Simulation summary

* CdTi2C MAX phase, r2SCAN-optimized geometry: PBEsol ballistic conductance per unit area across the (0001) plane 0.244 ×10¹⁵ S/m², ballistic conductance per unit area across the (10-10) plane 0.651 ×10¹⁵ S/m², ballistic conductance per unit area across the (11-20) plane 0.630 ×10¹⁵ S/m², ballistic conductance per unit area across the (10-11) plane 0.643 ×10¹⁵ S/m²
* formation of the CO⁺/MoBr2(CO)⁻ ion pair in electron collisions with free MoBr2(CO)2 molecules: PBE0-D3(BJ)//ωB97X-D3(BJ) (remark: not checked against measurements) 0 K thermochemical limit for the reaction 13.38 eV